Computed values

Compound  Symmetry  System  Theory  Remark  A_iso(⁷⁵As) [MHz]  ⁷⁵As anisotropic hyperfine constant b (A∥ = a + 2b) [MHz]
zinc-blende GaAs  F-43m  Si–vacancy defect pair (Si_Ga–Vac_Ga), charge 0, spin 1, about C1 symmetry, nucleus: As with 3 Ga at 2.45 to 2.46 Å, with the most spin  HSE06  the ground state is unsure; the isotropic part lacks core polarization; in a test radical the isotropic part was over 25% off the all-electron value  145  90.7